Simulation summary

triclinic C₄H₃Cl₄O₄Rb (P1̄, no. 2) by r2SCAN+rVV10 → formation energy -0.87 eV/atom
monoclinic CuPt₃Sn (C2/c, no. 15) by DFT-r2SCAN → formation energy -0.30 eV/atom
tetragonal AuCs₂O₂ (I4/mmm, no. 139) by r2SCAN+rVV10 → formation energy -1.07 eV/atom
monoclinic BiPSnSr₂ (P2₁/m, no. 11) by r2SCAN+rVV10 → formation energy -0.89 eV/atom